Calculated properties

Formula; Functional; Computed bandgap energy [eV]
elpasolite Cs₂NaLuCl₆; HSE06; 6.9